Calculated properties

rhombohedral Ba6Ti3Te2O18 (space group R-3m)
functional: r²SCAN
compression modulus: 132 GPa

CsRu3O6 (space group P21/m)
functional: r²SCAN+U
compression modulus: 54 GPa

tetragonal TaMo2O6 (space group P4_2/mnm)
functional: r²SCAN
compression modulus: 233 GPa

rhombohedral BaPd7ClF15 (space group R3)
functional: r²SCAN
compression modulus: 94 GPa